First-principles data

Within r2SCAN, IrTa₆W₅ (Immm) is found to have a states at the Fermi level per eV per atom of its element (Ta 5d) of 0.26, a states at the Fermi level per eV per atom of its element (W 5d) of 0.46 and a states at the Fermi level per eV per atom of its element (Ir 5d) of 0.25.
Within HSE06, AgPb(CO3)2 (C2/c) is found to have a theoretical band gap of 1.35 eV.